First-principles data

With r²SCAN, we obtain for the (031) surface of YPdGe [Imm2] (remark: on the Y3Pd2Ge side of (031), next to Pd and Y) a DFT-r2SCAN energy of side-by-side H2 dissociation products of -0.65 eV.
Calculations on the (201) tetragonal Ti2ReB2 surface [P4/mbm] with r²SCAN (remark: on (201), next to Re and Ti) yield a DFT-r2SCAN energy of side-by-side H2 dissociation products of -2.65 eV.
With r²SCAN, we obtain for the (123) orthorhombic Y3Ni2Ga9 surface [Immm] (remark: on (123), next to Ga, Ni and Y) a DFT-r2SCAN energy of side-by-side H2 dissociation products of -0.79 eV.
With r²SCAN, we obtain for the (001) tetragonal Y2BiO2 surface [I4/mmm] (remark: on (001), next to Bi and Y) a DFT-r2SCAN energy of side-by-side H2 dissociation products of -0.01 eV.
With r²SCAN, we obtain for the (101) monoclinic CrFe3As4 surface [Pm] (remark: on the second side of (101), next to Fe) a DFT-r2SCAN energy of side-by-side H2 dissociation products of 0.12 eV.
Calculations on the (010) monoclinic Ag2HgSnSeS3 surface [Cm] with r²SCAN (remark: on (010), next to Ag, Hg and S) yield a DFT-r2SCAN energy of side-by-side H2 dissociation products of 0.12 eV.
With r²SCAN, we obtain for the (001) monoclinic CsAsSe3 surface [P21] (remark: on (001), next to Se) a DFT-r2SCAN energy of side-by-side H2 dissociation products of 0.35 eV.
With r²SCAN, we obtain for the (10-11) 1H-CaAlSi surface (remark: on the Al side of (10−11), next to Al) a DFT-r2SCAN energy of side-by-side H2 dissociation products of -1.17 eV.
Calculations on the (112) tetragonal BaAgTl3 surface [I4mm] with r²SCAN (remark: on the Tl side of (112), next to Ag, Ba and Tl) yield a DFT-r2SCAN energy of side-by-side H2 dissociation products of 0.06 eV.
Calculations on the (0001) hexagonal Sc2MgO surface [P63/mmc] with r²SCAN (remark: on the Sc side of (0001), nearest to Sc) yield a DFT-r2SCAN energy of side-by-side H2 dissociation products of -2.48 eV.
With r²SCAN, we obtain for the (10-12) trigonal La2GdO3 surface [P-3m1] (remark: on (10−12), next to Gd and La) a DFT-r2SCAN energy of side-by-side H2 dissociation products of -1.16 eV.
Calculations on the (001) surface of Fe4Ni [Fmmm] with r²SCAN (remark: on the Fe side of (001), next to Fe) yield a DFT-r2SCAN energy of side-by-side H2 dissociation products of -1.57 eV and an E_TS for H2 dissociation in r2SCAN of -0.33 eV.
Calculations on the (010) orthorhombic YMg2Ga4 surface [Immm] with r²SCAN (remark: on (010), next to Ga) yield a DFT-r2SCAN energy of side-by-side H2 dissociation products of 0.23 eV.
With r²SCAN, we obtain for the (101) monoclinic C2O2N2Br2 surface [P21/c] (remark: on (101), next to C and O) a DFT-r2SCAN energy of side-by-side H2 dissociation products of -0.11 eV.
Calculations on the (10-11) hexagonal CeGa2 surface [P6/mmm] with r²SCAN (remark: on (10−11), next to Ce and Ga) yield a DFT-r2SCAN energy of side-by-side H2 dissociation products of -0.79 eV.
With r²SCAN, we obtain for the (100) defect chalcopyrite HgGa2Te4 surface (remark: on (100), next to Ga and Te) a DFT-r2SCAN energy of side-by-side H2 dissociation products of -0.08 eV.
With r²SCAN, we obtain for the (010) monoclinic Cu2ZnSiTe3S surface [Cm] (remark: on (010), next to Cu, Te and Zn) a DFT-r2SCAN energy of side-by-side H2 dissociation products of 0.39 eV.